Computed values

DFT-HSE06 gives the (10-11) surface of 2H-CuScO2 [P63/mmc] (ending in half a plane of Sc over O, from the bulk band edges) a VBM depth below vacuum of 4.0 eV.